ordered SrSe₀.₅S₀.₅ in R-3m, #166 / r2SCAN+rVV10 / mean atomic volume: 28.8 Å³ per atom